{"formula": "gaseous HfOF2⁻", "case": "doublet, anion of: difluorooxohafnium", "xc": "ωB97X-D3(BJ)", "energy of zero-point vibrations [eV]": 0.153}
{"formula": "gaseous Ta(NtBu)", "case": "name: (tert-butylimido)tantalum", "xc": "ωB97X-D3(BJ)", "energy of zero-point vibrations [eV]": 3.455}
{"formula": "gaseous GeI2", "case": "name: diiodogermylene", "xc": "ωB97X-D3(BJ)", "energy of zero-point vibrations [eV]": 0.037}
{"formula": "gaseous HfEtCl2", "case": "name: dichloro(ethyl)hafnium", "xc": "ωB97X-D3(BJ)", "energy of zero-point vibrations [eV]": 1.776}
{"formula": "gaseous YCl3(OH2)⁻", "case": "doublet, anion of: aquatrichloroyttrium", "xc": "ωB97X-D3(BJ)", "energy of zero-point vibrations [eV]": 0.758, "lowest vibrational frequency in the harmonic approximation [cm-1]": 47, "largest harmonic wavenumber [cm-1]": 3809}
{"formula": "gaseous TiCl3(OH)", "case": "name: trichloro(hydroxo)titanium", "xc": "ωB97X-D3(BJ)", "energy of zero-point vibrations [eV]": 0.459, "lowest vibrational frequency in the harmonic approximation [cm-1]": 102, "largest harmonic wavenumber [cm-1]": 3930}
{"formula": "gaseous SiMe2(SMe)⁻", "case": "singlet, anion of: (methanethiolato)dimethylsilicon", "xc": "ωB97X-D3(BJ)", "energy of zero-point vibrations [eV]": 3.040}
{"formula": "gaseous RhI⁻", "case": "doublet, anion of: rhodium monoiodide", "xc": "ωB97X-D3(BJ)", "energy of zero-point vibrations [eV]": 0.012, "vibrational wavenumber in the harmonic approximation [cm-1]": 195}
{"formula": "gaseous Hf(NCO)2", "case": "name: bis(isocyanato)hafnium", "xc": "ωB97X-D3(BJ)", "energy of zero-point vibrations [eV]": 0.706, "lowest vibrational frequency in the harmonic approximation [cm-1]": 19, "largest harmonic wavenumber [cm-1]": 2340}
{"formula": "gaseous SnFI2⁺", "case": "singlet, cation of: fluorodiiodotin", "xc": "ωB97X-D3(BJ)", "energy of zero-point vibrations [eV]": 0.093}
{"formula": "gaseous Hacac⁻", "case": "doublet, anion of: acetylacetone (enol)", "xc": "ωB97X-D3(BJ)", "remark": "more diffuse functions might bind the anion more; the ion is at best metastable", "energy of zero-point vibrations [eV]": 3.242}
{"formula": "gaseous MoHCl4", "case": "name: tetrachlorohydridomolybdenum", "xc": "ωB97X-D3(BJ)", "energy of zero-point vibrations [eV]": 0.367, "lowest vibrational frequency in the harmonic approximation [cm-1]": 14, "largest harmonic wavenumber [cm-1]": 2136}
{"formula": "gaseous SnCl2(OtBu)", "case": "name: (tert-butoxo)dichlorotin", "xc": "ωB97X-D3(BJ)", "energy of zero-point vibrations [eV]": 3.497}
{"formula": "gaseous AsOI2⁺", "case": "singlet, rearranged, cation of: diiodooxoarsenic", "xc": "ωB97X-D3(BJ)", "energy of zero-point vibrations [eV]": 0.117}
{"formula": "gaseous MoCl(PMe3)⁺", "case": "quintet, cation of: chloro(trimethylphosphine)molybdenum", "xc": "ωB97X-D3(BJ)", "energy of zero-point vibrations [eV]": 3.176}
{"formula": "gaseous OsO2Cl⁻", "case": "singlet, anion of: chlorodioxoosmium", "xc": "ωB97X-D3(BJ)", "energy of zero-point vibrations [eV]": 0.187}
{"formula": "gaseous PbS2⁻", "case": "doublet, anion of: lead disulfide", "xc": "ωB97X-D3(BJ)", "energy of zero-point vibrations [eV]": 0.050}
{"formula": "gaseous MnI(CO)4", "case": "name: tetracarbonyliodomanganese", "xc": "ωB97X-D3(BJ)", "energy of zero-point vibrations [eV]": 0.960}
{"formula": "gaseous MoCl5(NHtBu)", "case": "name: (tert-butylamido)pentachloromolybdenum", "xc": "ωB97X-D3(BJ)", "remark": "the neutral has a lower form", "energy of zero-point vibrations [eV]": 3.988}
{"formula": "gaseous RuF(CO)4", "case": "name: tetracarbonylfluororuthenium", "xc": "ωB97X-D3(BJ)", "energy of zero-point vibrations [eV]": 0.949}
{"formula": "gaseous ZnMe(OH)⁻", "case": "doublet, anion of: hydroxo(methyl)zinc", "xc": "ωB97X-D3(BJ)", "remark": "more diffuse functions might bind the anion more; the ion is at best metastable", "energy of zero-point vibrations [eV]": 1.277, "largest harmonic wavenumber [cm-1]": 3889}
{"formula": "gaseous ZrCp⁺", "case": "triplet, cation of: (cyclopentadienyl)zirconium", "xc": "ωB97X-D3(BJ)", "energy of zero-point vibrations [eV]": 2.288}
{"formula": "gaseous GeMe3(iPr)⁺", "case": "doublet, cation of: isopropyltrimethylgermane", "xc": "ωB97X-D3(BJ)", "energy of zero-point vibrations [eV]": 5.511}
{"formula": "gaseous ZnCl(dmp)", "case": "name: chloro(3-dimethylaminopropyl)zinc", "xc": "ωB97X-D3(BJ)", "energy of zero-point vibrations [eV]": 4.639}
{"formula": "gaseous SnCl3(OCH2CF3)⁺", "case": "doublet, cation of: trichloro(2,2,2-trifluoroethoxo)tin", "xc": "ωB97X-D3(BJ)", "energy of zero-point vibrations [eV]": 1.341}
{"formula": "gaseous ZnCl(NMe2)⁺", "case": "doublet, cation of: chloro(dimethylamido)zinc", "xc": "ωB97X-D3(BJ)", "energy of zero-point vibrations [eV]": 2.232}
{"formula": "gaseous GeHEt⁻", "case": "doublet, anion of: ethylhydridogermanium", "xc": "ωB97X-D3(BJ)", "energy of zero-point vibrations [eV]": 1.898}
{"formula": "gaseous AlH(NEtMe)⁻", "case": "singlet, anion of: (ethylmethylamido)hydridoaluminium", "xc": "ωB97X-D3(BJ)", "energy of zero-point vibrations [eV]": 3.135}
{"formula": "gaseous B2H6", "case": "name: diborane", "xc": "ωB97X-D3(BJ)", "energy of zero-point vibrations [eV]": 1.725, "lowest vibrational frequency in the harmonic approximation [cm-1]": 354, "largest harmonic wavenumber [cm-1]": 2725}
{"formula": "gaseous ZnF(OH)", "case": "name: fluoro(hydroxo)zinc", "xc": "ωB97X-D3(BJ)", "energy of zero-point vibrations [eV]": 0.397}
{"formula": "gaseous WSF2", "case": "name: difluorosulfidotungsten", "xc": "ωB97X-D3(BJ)", "energy of zero-point vibrations [eV]": 0.155}
{"formula": "gaseous Se(SiMe3)", "case": "name: (trimethylsilyl)selenium", "xc": "ωB97X-D3(BJ)", "energy of zero-point vibrations [eV]": 3.055}